Task: estimate the GGA-PBEsol result for rhombohedral CsGdSe2 (space group R-3m).
Answer: elastic constant C33 72.87 GPa, elastic constant C44 23.38 GPa, highest Gamma-point phonon wavenumber of the calculated cell 165.1 cm-1, max. atomic spin moment m_s 6.939 μB, Poisson's ratio (Voigt–Reuss–Hill average) 0.254 and longitudinal wave velocity of the polycrystalline aggregate 3.372 km s⁻¹

Task: estimate the OFR2 result for monoclinic Ir5Ta (space group C2/m).
Answer: calculated bandgap energy 0.00 eV

Q: What does r²SCAN give for tetragonal InSn (space group P4/mmm) ((3+3) SL)?
A: The cell volume per atom is 27.1 Å^3/atom.

Q: What does r²SCAN give for orthorhombic AgCuN4P2 (space group P2221) ((2+2) SL) (remark: doubtful: two programs disagree under PBEsol)?
A: The heat of formation is -0.24 eV/atom.

Q: What does r²SCAN give for NbVCr4 (space group Pmma) (2 + 2 superlattice)?
A: The heat of formation is 0.20 eV/atom.

Task: estimate the rev-vdW-DF2 result for monoclinic Ge2SeTe (space group Pm).
Answer: 50th-percentile optical transition energy 2.332 eV

Q: What does HSE12s give for orthorhombic AgAu8CuIn2 (space group Pmmm) ((1+1) SL)?
A: The DOS near E_F (about ±0.4 eV) is 0.256 states/eV per atom.

Task: estimate the HSE result for tetragonal FSSc (space group P4/nmm).
Answer: effective mass of electrons 0.44 mₑ